{"formula": "amorphous InGaZnO4 of low density (4.75 g/cm³)", "case": "O atom (of a hydroxyl; neighbours In at 2.08 Å (which has 4 O), In at 2.18 Å (6 O); H at 0.977 Å; 0.98 Å from the defect) at interstitial H (charge -1; as a hydroxyl; nearest metals In at 2.6 Å, Zn at 2.7 Å, In at 2.7 Å, Ga at 3.0 Å and Ga at 3.1 Å)", "xc": "HSE06 on r²SCAN geometries", "remark": "such values missed their lab check; a learned potential made the glass; metals trap two of the electrons, and in HSE06 such forms are almost never as stable as charge +1; the sign means little, as η is near 1", "¹⁷O NMR quadrupolar coupling parameter C_Q [MHz]": 6.06, "quadrupolar asymmetry": 1}